c-Si, complex of As on a lattice site and Se on a lattice site, spin-polarized, total moment 0 μB at charge state +1 and 1 μB at charge state 0 by DD-r²SCAN (remark: such values missed their lab check) => emission linewidth at 0 K for electron capture by the +1 charge state 0.07 eV, emission FWHM at 0 K for hole capture in charge state 0 0.08 eV
a shorted capacitor of wurtzite Al0.67Sc0.33N (0001) between Pt(111) electrodes, 8 cation planes thick, ordered alloy with zigzag chains of the rarer cation, fcc Pt strained to fit the film, abrupt single-domain model, with Al in place of all the outermost cations at its top interface, polarized away from the top interface by r²SCAN+rVV10 (remark: not checked against measurements) => electric field across the film thickness (negative when opposing the polarisation) 1.3 MV/cm
the aqueous conversion of [Bi(C6H5O7)(H2O)4] (distorted capped trigonal prismatic, singlet, ligand bound by 1 alcohol O and 2 carboxyl O, protonated at carboxyl O) to [Bi(C6H5O7)(H2O)3] (octahedral, singlet, ligand bound by 1 alcohol O and 2 carboxyl O, protonated at carboxyl O), balanced by liquid water; ligand, in any protonation state: citrate by PBE0-D3(BJ)/SMD//B3LYP-D4 with no outer waters (remark: not checked against measurements) => standard Gibbs free energy change at 25 °C -8.4 kJ/mol
the gas-phase ion-pair formation e⁻ + RhOI2 → RhOI⁺ + I⁻ + e⁻ by r²SCAN-D4//ωB97X-D3(BJ) (remark: not checked against measurements; a ground state's spin is unsure) => minimum energy thermochemically required for the reaction at 0 K 8.21 eV
Rh_3/α-cristobalite SiO₂(101) with 4.9 single Si–OH groups per nm², no chemical reaction with the support by DFT (PBEsol) (remark: the same calculation in r2SCAN+rVV10 missed its lab check; may include a change of the surface itself; rests on an intact structure that is metastable against reacting with the surface; the flat form isn't level) => energy of the heaped or upright form less the flat-lying form -0.21 eV
extra H atom at an interstitial site near the amorphous Al₂O₃/amorphous SiO₂ interface, within amorphous SiO₂, 5.1 Å off interface 1, attached to 1 O in charge state q = +1, to 1 Si in charge state q = -1 by r2SCAN meta-GGA (remark: one site in one model; a metastable level in HSE06; its depth differs with its charge; the same calculation in HSE06 missed its lab check) => trap energy E_T − E_V for the +1/0 transition, with respect to the a-Al₂O₃ valence band 4.09 eV, trap energy E_T − E_V for the 0/-1 transition, with respect to the a-Al₂O₃ valence band 1.58 eV
[Sn(C₂H₄O₂)(OH)(H₂O)₂]⁺ dissolved in water, distorted seesaw, singlet, ligand bound by 1 carboxyl O, protonated at carboxyl O; ligand, in any protonation state: acetate by ωB97M-V/SMD//B3LYP-D4 with no outer waters => Wiberg index of the tin–carboxyl oxygen bond 0.27, Wiberg index W_Sn–OH 0.58, minimum Sn–water Wiberg bond order 0.24, highest WBI among the Sn–H2O bonds 0.31
OH-terminated amorphous Al₂O₃ (7.2 OH nm⁻²), reaction C3H9Si* + H2 → C3H10Si + H* at a full inhibitor layer of hexamethyldisilazane (bound by SiMe3(NHSiMe3) + H* → SiC3H9* + SiC3H11N; 2.7 per nm²), surface cell area 1.11 nm² by rev-vdW-DF2//r²SCAN+rVV10 (remark: r2SCAN+rVV10 missed its lab check on layers' densities and losses; one patch of a glass that a learned potential made; the slab has a lower form) => energy barrier with respect to the adsorbed state 2.18 eV, apparent activation energy relative to the separated reactants 2.13 eV, energy of the adsorbed products relative to the separated reactants 1.00 eV, overall reaction energy, separated reactants to separated products 1.25 eV, E_des of the gaseous product 0.25 eV
gas-phase dissociation GaMe2(NSi2H6) → GaMe2 + NSi2H6 by CCSD(T)//ωB97X-D3(BJ) (remark: not checked against measurements) => BDE at 0 K 4.47 eV
the reaction CFCO* → CF* + CO* on Rh(211) by RPBE//rev-vdW-DF2 (remark: not checked against measurements) => reaction energy E_rxn, non-interacting separate adsorbates -1.37 eV
aqueous cleavage of the Si-N bond of SiF3-NHSiH3 (a cluster model of silicon nitride) by acetic acid, 3 extra explicit H2O, [etchant] = 1 M, associative pathway by ωB97M-V/SMD//B3LYP-D4 (remark: this method missed its lab check; the change with temperature is unreliable; ωB97M-V's Si-N barriers are far below those from measured etch rates) => Δ‡G at 80 °C (greatest increase from the reactants or any preceding local minimum, counting those off the path) 44.9 kJ/mol, common logarithm of the transition-state theory (TST) rate per bond per second in 1 molar etchant at 80 °C 6.2
Al(N(CH3)2)I2 adsorbed on Al-terminated θ-CuAl2(001) by RPBE//rev-vdW-DF2 (remark: the same calculation in rev-vdW-DF2 missed its lab check) => adsorption energy E_ads (negative = bound) -1.15 eV, formation energy (reference states: Al(s), CH₄(g), NH₃(g), HI(g), H₂(g)) -0.96 eV
neutral Be atom interacting with a neutral Ga atom in vacuum, lowest-energy state found, with respect to the isolated atoms by scalar-relativistic r²SCAN (remark: not checked against measurements) => V(r = 1.4 Å) 5.114 eV, V(r = 1.5 Å) 3.133 eV, V(r = 1.6 Å) 1.774 eV, V(r = 1.8 Å) 0.319 eV, V(r = 2 Å) -0.510 eV, V(r = 2.2 Å) -0.863 eV
OH-terminated amorphous HfO₂ (6.7 OH nm⁻²), reaction O-[C6H11]* + HfCl4 → O-HfCl3* + [C6H11]Cl at a full inhibitor layer of 3-hexyne (bound by hexyne + H* → C6H11*; 2.5 per nm²), less one molecule per cell,, surface cell area 1.19 nm² by r²SCAN+rVV10 (remark: not checked against measurements; one patch of a glass that a learned potential made) => apparent activation energy relative to the separated reactants 0.03 eV, energy barrier with respect to the adsorbed state 1.85 eV, energy of the adsorbed products relative to the separated reactants -0.77 eV, overall reaction energy, separated reactants to separated products 0.09 eV
cubic In₂O₃, complex of Zn on the In site and a H interstitial, charge 0, C1 symmetry, local vibrational mode: the 3rd highest of 3, a bend or wag of H across its bond to O by r2SCAN meta-GGA => fractional contribution of the defect's hydrogen atom to the kinetic energy of the mode 0.96, normalized kinetic energy distribution (KED) weight in the mode for a neighboring O atom 1.01 Å away from the defect's H 0.03, angle of the mode eigenvector to a ⟨110⟩ axis at the defect's hydrogen atom 3 deg
gas-phase ion-pair formation e⁻ + Nb(NtBu)H3 → Nb(NtBu)H2⁺ (rearranged) + H⁻ + e⁻ by PBE0-D3(BJ)//ωB97X-D3(BJ) (remark: not checked against measurements; a ground state's spin is unsure) => minimum energy thermochemically required for the reaction at 0 K 9.16 eV
gaseous ZnI, name: zinc monoiodide by binary-encounter-Bethe (BEB) theory on Hartree-Fock orbitals with an ωB97M-V threshold (remark: not checked against measurements) => electron-impact TICS at 10 eV 0.313 Å², electron-impact TICS at 12 eV 1.50 Å², electron-impact TICS at 15 eV 3.31 Å², electron-impact TICS at 20 eV 5.41 Å², electron-impact TICS at 30 eV 7.54 Å², electron-impact TICS at 50 eV 8.63 Å²
reaction Al(CH2CHCH2)(N(CH3)2)* → Al(N(CH3)2)* + CH2CHCH2* on Al/Rh-terminated RhAl(110) by harmonic transition-state theory on r²SCAN+rVV10//rev-vdW-DF2 (remark: the same calculation in rev-vdW-DF2 missed its lab check on barriers) => log10 k_fwd (s⁻¹) at 200 °C 7.2, log10 k_fwd (s⁻¹) at 300 °C 8.5, log10 k_fwd (s⁻¹) at 400 °C 9.3, log10(k_rev/s⁻¹) at 300 °C, per site at unit coverages 5.1
polar orthorhombic (Pca21) HfO2 with Ba on 3.12% of the cation sites and Nb on 6.25% of the cation sites, stress-free, one quasi-random Hf29Nb2BaO64 cell by r²SCAN+rVV10 => average transverse effective charge Z*_T of Nb 6.17 e, average transverse effective charge Z*_T of Hf 5.23 e, average transverse effective charge Z*_T of Ba 2.92 e, average transverse effective charge Z*_T of O -2.61 e
HfZrO₄ (space group Pc, No. 7), complex of Ti on the Hf site and a H interstitial, chemically ordered alloy, most stable configuration at every charge state by DD-r²SCAN (remark: the supercell may bias an open shell's anisotropy; not checked against measurements) => dE_f/dε_∥ ((001) biaxial strain, tension positive, charge state -2, E_F = E_VBM) -2 meV/%, strain coefficient of the formation energy for uniaxial stress along [100], tension positive, charge state q = -2, E_F = VBM 72 meV/%
gas-phase reaction Al(C2H5)Cl2 → AlCl2 + C2H5 by rev-vdW-DF2//PBE0-D3(BJ) (remark: not checked against measurements) => enthalpy of reaction at 298 K 303.0 kJ/mol
bilayer model 2 of a-SiO₂ on top of a-InGaZnO₄, added F atom (bonded to 1 Zn at 1.96 Å and 1 Ga at 2.07 Å with an angle of 107°; 2.2 Å into the amorphous InGaZnO4 from the interface) at an O vacancy with added 2 F (charge 0; 1.5 Å into the amorphous InGaZnO4 from the interface) in a stack by HSE06 hybrid DFT (remark: one small model of the interface; includes a wider rearrangement of the stack) => F IAO charge (ground state) -0.62 e
amorphous In-Ga-Zn oxide (In:Ga:Zn = 2:1:2), O atom (bonded to 2 In and 1 Zn; 3.95 Å from the defect) at an O vacancy (charge +2; the missing O was bonded to 2 In and 1 Zn; nearest metals In at 2.3 Å, In at 2.4 Å, Zn at 2.8 Å, In at 2.8 Å and In at 3.1 Å) by r2SCAN meta-GGA (remark: such values missed their lab check; a learned potential made the glass) => ¹⁷O NMR quadrupolar coupling parameter C_Q 3.92 MHz, EFG asymmetry parameter η 0.21
InSb (space group F4̄3m, No. 216), under [110] uniaxial tensile stress by DFT (PBEsol) (remark: the same calculation in r2SCAN missed its lab check) => theoretical tensile strength, taken at the first true-stress peak 5.91 GPa